DFT results

Task: estimate the BEEF-vdW result for Ti$_2$RuCoSi$_2$(1 0 0) surface (space group Pmn2$_1$, orthorhombic) (5.7 Å film).
Answer: density of states N(E) averaged over approximately E$_F$ ± 0.2 eV 0.530 states/eV per atom

Task: estimate the HSE06 result for MnSe$_2$O$_5$ (space group C2/c, monoclinic).
Answer: largest single-site spin moment (m$_{max}$) 4.458 μ_B